With PBEsol, we obtain for the fcc Au(111)/Rh(111) bimetal junction with fcc Rh (layers listed bottom to top, 13:16 commensurate supercell, up to 1.1% strain, close-packed directions misaligned by 14° between successive crystals) (remark: the same calculation in r2SCAN missed its lab check; an idealized interface) a W_adh, Rh on Au of 2.68 J m-2.

Calculations on the fcc Ir(111)–fcc Ir(111) contact with a bcc Mo(110) interlayer 2 monolayers thick (bottom-up layer order, 15:14:15 surface meshes in the common cell, largest strain 1.4%, in-plane misorientation of close-packed rows 11° between layers 1 and 2 and 11° between layers 2 and 3, crystal axes of the two leads aligned) with r²SCAN (remark: this method missed its lab check; an idealized interface; a layer is distorted or partly rebuilt; a lower structure may exist) yield a Mo/upper Ir interface work of adhesion of 5.87 J m-2.